DFT results

r2SCAN+SOC gives the Lu_Zr defect in Ti₂ZrMoC₄ in R3m (substitution level 1/4) a ΔE_sub of 0.74 eV.
GGA-PBEsol predicts that Ca substituting for Ba (site 2 of 2) in 6H-BaRuO3 in P63/mmc (1 in 6) has a ΔE_sub of 0.68 eV.
SG4 predicts that the Br_Se defect in Sc₄As₃Se in Pm3̄m (substitution level 1/4) has a ΔE_sub of 1.16 eV.
r²SCAN gives the Cd_In defect (site 6 of 6) in ZnIn₆GeN₈ in Pm (substitution level 1/12) a ΔE_sub of 2.31 eV.